formula & case & functional & remark & height above the mid-plane of the sheet [Å] & partial charge on B (Bader) [e] & magnetic moment in the PAW sphere of B [μB] & minimum B(guest)–N(sheet) distance [Å] & shortest distance from the guest B to the sheet's B [Å] & maximum displacement d$_{max}$ of any atom in the sheet [Å] \\
\hline
one B atom on free-standing monolayer h-BN with a 21.8° tilt boundary of pentagons and heptagons, with B-B bonds & site reached on arriving from above, the relaxed defect's two sides being inequivalent and one designated upper & r²SCAN+rVV10 & bonds of the sheet break open & 1.11 & 0.78 & 0.35 & 1.40 & 1.64 & 1.09 \\